Simulation summary

- CaSnO3 [P21/c]: DFT (r2SCAN) electron effective mass me* along the b direction 0.34 mₑ, effective mass mn* for electrons 14° away from [101] 0.39 mₑ, effective mass mn* for electrons 21° away from [101̄] 0.43 mₑ